First-principles data

compound  symmetry  method  mean distance d_avg of the 3 nearest atoms from the Sn site [angstrom]
Au2La3Sn4  #12  r²SCAN  2.780